compound, space group, functional, theoretical E_gap [eV]
ZnLa₂, "C2/c, #15", MS2, 0.0